Calculated properties

At the PBE level, a (001) slab of orthorhombic platinum monosilicide (6.0 Å thick layer) shows an electron work function of 4.72 eV. Experiment gives PtSi (Pnma) a work function of 4.97 eV. At the PBEsol level, a (0001) slab of Nb<sub>2</sub>WMo<sub>2</sub> (R-3m, No. 166) (4.6 Å thick layer) shows a mean NN distance of 2.487 angstrom, a slab thickness between the outermost nuclei of 3.162 angstrom and a shortest interatomic contact of 2.425 angstrom. At the r²SCAN+rVV10 level, Sn on the Ga site (next to 1 As and 3 Sb) in Ga<sub>3</sub>AsSb<sub>2</sub> (P3m1, No. 156) (1-in-12 replacement) shows a DOS near E<sub>F</sub> (about ±0.4 eV) of 0.125 states/eV per atom. According to HSE06@PBE, the (001) surface of GeSiO4 (P21) (21.1 Å film) has a CBM depth below vacuum of 4.89 eV. At the PBEsol level, P on the S site (4-fold site) in AgTaS<sub>3</sub> (Cmcm, No. 63) (1-in-18 replacement) shows an a-axis length of 3.313 angstrom, a unit-cell parameter b of 14.02 angstrom, a unit-cell parameter c of 7.683 angstrom, an average of the 4 shortest interatomic distances from the doping site of 2.458 angstrom and an atomic volume change ΔΩ/Ω<sub>0</sub> of -0.364 %. At the vdW-DF-cx level, the (0001) surface of Cu3Sn (P63/mmc) (6.4 Å film) (remark: doubtful: it includes the strain energy of another functional's geometry) shows a surface energy σ of 1.30 J m-2. At the PBEsol level, K<sub>4</sub>PtNi (R-3m, No. 166) (remark: doubtful) shows a DOS near E<sub>F</sub> (about ±0.2 eV) of 0.665 states/eV per atom. According to PBE, AlGa3N4 (Amm2) has a formation energy from the elements of -0.62 eV atom⁻¹. According to LDA, HfZrTi2Ge4Si4 (C222) has a DOS near E<sub>F</sub> (about ±0.4 eV) of 0.367 states/eV per atom. According to PBEsol, substitutional Ge in alpha-elemental tin (Fd-3m, No. 227) (1-in-32 replacement) has a DOS near E<sub>F</sub> (about ±0.4 eV) of 0.090 states/eV per atom. According to PBEsol, a neutral As vacancy (site 2 of 6) in InGaAlAs3 (Pm) (24-atom cell, from the pure elements) has an E<sub>form</sub> of 2.92 eV. At the HSE06@PBE level, a (11-20) slab of ordered Ga<sub>0.5</sub>Al<sub>0.5</sub>Sb (R3m, No. 160) (4.4 Å thick layer) shows a calculated lowest direct band-gap energy E<sub>dir</sub> of 1.918 eV. According to PBEsol, a (110) slab of Heusler TiFe<sub>2</sub>Sn (8.4 Å thick layer) (remark: doubtful) has an electron work function of 4.43 eV. At the PBEsol level, a (100) slab of ordered Zr<sub>0.5</sub>Ti<sub>0.5</sub>O<sub>2</sub> (I-4m2, No. 119) (5.9 Å thick layer) (remark: doubtful: it includes the strain energy of another functional's geometry) shows a surface energy σ of 0.77 J m-2. According to PBEsol, a neutral Ti-on-Sr antisite in Sr<sub>2</sub>TiSnO<sub>6</sub> (I4/m, No. 87) (supercell of 30 atoms) has a calculated widest DOS gap near the Fermi level E<sub>F</sub> of 1.200 eV and a calculated ε(lowest unoccupied) − ε(highest occupied) of 1.200 eV. At the PBE level, InGa<sub>2</sub>Al<sub>3</sub>As<sub>4</sub>P<sub>2</sub> (P1, No. 1) shows a CBM effective mass of 0.10 m0. At the HSE06@PBE level, a (100) slab of ordered MgSn<sub>0.5</sub>Si<sub>0.5</sub>N<sub>2</sub> (I-4, No. 82) (11.8 Å thick layer) shows a CBM depth below vacuum of 5.25 eV. At the PBEsol level, a (001) slab of monoclinic disilver carbonate (14.8 Å thick layer) shows a CBM depth below vacuum of 5.37 eV. At the PBEsol level, a (110) slab of TiNbRu<sub>2</sub> (P4/mmm, No. 123) (6.5 Å thick layer) shows a DOS near E<sub>F</sub> (about ±0.2 eV) of 0.773 states/eV per atom. At the PBE level, Nb<sub>2</sub>VMoO<sub>6</sub> (R3, No. 146) shows a DOS near E<sub>F</sub> (about ±0.4 eV) of 0.409 states/eV per atom, a degree of spin polarisation around E<sub>F</sub> of -18.49 % and a maximum site-projected spin moment of 1.714 Bohr magnetons. At the r²SCAN level, Cd on the Ag site (site 5 of 5) in AuAg<sub>12</sub>In<sub>3</sub> (Pmmm, No. 47) (4.17% Cd-doped) shows an a-axis length of 4.170 angstrom, a unit-cell parameter b of 5.899 angstrom, a unit-cell parameter c of 11.85 angstrom, an average of the 12 shortest interatomic distances from the doping site of 2.965 angstrom and an atomic volume change ΔΩ/Ω<sub>0</sub> of 0.477 %. At the PBEsol level, ditantalum silicide (I4/mcm, No. 140) shows an atomic volume of 15.8 Å³/atom. According to BLYP+D3, Si on the Sb site in a sheet of BiSbSeTe<sub>2</sub> (1-in-4 replacement) (remark: doubtful: the moment doesn't fit the electron count, so bands are partly filled on this k-mesh) has a total magnetization of the cell of 0.782 Bohr magnetons and a maximum site-projected spin moment of 0.147 Bohr magnetons. At the r²SCAN level, TiTaSi4 (C2) shows a DOS near E<sub>F</sub> (about ±0.4 eV) of 0.389 states/eV per atom. According to PET-OMat-S (machine-learned potential), Ga on the Ni site in NiAs-type nickel monotelluride (doped at 1 in 16, biaxially strained by +0.5% in the (0001) plane) has a substitution energy of 0.77 eV. According to PET-OMat-S (machine-learned potential), a neutral vacancy on the Mo sublattice (next to 6 Se) in MoSeTe (P-6m2, No. 187) (relative to the pure elements, supercell of 24 atoms) (remark: doubtful: it includes the strain energy of another functional's geometry) has an E<sub>form</sub> of 4.61 eV. At the LDA level, GaAs (R-3m) shows a calculated ε(lowest unoccupied) − ε(highest occupied) of 0.094 eV. At the SCAN level, Cl on the O site (next to 2 Ta) in Ba<sub>2</sub>ScTaO<sub>6</sub> (Amm2, No. 38) (1-in-18 replacement) (remark: doubtful: it includes the strain energy of another functional's geometry) shows a substitution energy of 3.56 eV. At the PBE level, a (110) film of TiH2 (about 8 Å thick, with Lu for the outermost Ti) shows a geometric thickness (center to center of the outermost atoms) of 6.707 angstrom and a shortest interatomic distance between a substituted site and the remainder of the film of 2.035 angstrom. According to HSE06@PBE, a (001) slab of Na<sub>4</sub>OBr<sub>2</sub> (I4/mmm, No. 139) (21.8 Å thick layer) has a calculated lowest direct band-gap energy E<sub>dir</sub> of 3.762 eV. At the r²SCAN level, As substituting for Ge in diamond-cubic Ge (Fd-3m) (12.5% As) shows an a-axis length of 5.734 angstrom, an average of the 4 shortest interatomic distances from the doping site of 2.523 angstrom and an atomic volume change ΔΩ/Ω<sub>0</sub> of 3.148 %. At the r²SCAN level, Nb substituting for Ta in Ba4Ta2O9 (P63/m) (1 in 4) shows a substitution energy of 0.64 eV.